CoPdNi2 [P4/mmm] by EAM (force field) -> volume 12.1 Å³ per atom
AgCo5Cu2Ni4 [Cm] by PBEsol -> density 9.526 g/cm³, mean distance to the nearest neighbour 2.424 Å, lattice constant a 9.313 Å, lattice constant b 2.507 Å, lattice constant c 11.85 Å, β of the conventional cell 105.6 °